{"compound": "HBr/a-InGaZnO4 (coverage 7.7 nm⁻², clean starting surface)", "system": "removal of one surface atom as GaBr3(g), surface unit cell of 1.16 nm²", "method": "r²SCAN+rVV10", "remark": "not checked against measurements; a rebuilt layer, which a real surface needn't reach; an upper bound; one patch of a glass that a learned potential made", "removal energy at the easiest site found, with any ligands taken from the surface [eV]": 2.75}
{"compound": "amorphous HfO2 with 6.7 OH per nm²", "system": "reaction [C4H9S]* + Hf(NEtMe)4 → NEtMe* + [C4H9S]Hf(NEtMe)3 (Hf(NEtMe)4 = tetrakis(ethylmethylamido)hafnium) at a full inhibitor layer of butanethiol (bound by BuSH + OH* → C4H9S* + H2O; 3.3 per nm²), less one molecule per cell,, 1.19 nm² cell", "method": "r²SCAN+rVV10", "remark": "an unconfirmed saddle; one patch of a glass that a learned potential made", "Bader charge of the reacting S atom at the transition state [e]": -0.71, "Bader charge of the reacting N atom at the transition state [e]": -1.25}